Calculated properties

## VGe<sub>2</sub> (vanadium germanide) in #140
r2SCAN results
states at the Fermi level: 0.52 per eV per atom

## Zr2(PO4)3 in R-3c
r2SCAN results
states at the Fermi level: 0.48 per eV per atom

## FeCo<sub>2</sub>InC (iron cobalt indium carbide) in #123
r2SCAN results
states at the Fermi level: 0.58 per eV per atom

## Ni2PtSb in P4/mmm
r2SCAN results
states at the Fermi level: 0.48 per eV per atom

## ScNi2B2 in C2/c
r2SCAN results
states at the Fermi level: 0.53 per eV per atom

## Ir9In5B4 in P-62m
r2SCAN results
states at the Fermi level: 0.34 per eV per atom

## intermetallic Li<sub>4</sub>CaIn<sub>8</sub> in #139
r2SCAN results
states at the Fermi level: 0.34 per eV per atom

## intermetallic Ni<sub>5</sub>PdCu<sub>6</sub> in #71
r2SCAN results
states at the Fermi level: 0.76 per eV per atom

## TlAuSe (thallium gold selenide) in #74
r2SCAN+rVV10 results
states at the Fermi level: 0.031 per eV per atom

## Mg6InSn2 in Immm
r2SCAN results
states at the Fermi level: 0.43 per eV per atom

## intermetallic Ba<sub>2</sub>Pd<sub>4</sub>CuSn<sub>3</sub> in #115
r2SCAN results
states at the Fermi level: 0.51 per eV per atom

## intermetallic LaY<sub>2</sub>Co<sub>9</sub> in #166
r2SCAN results
states at the Fermi level: 0.86 per eV per atom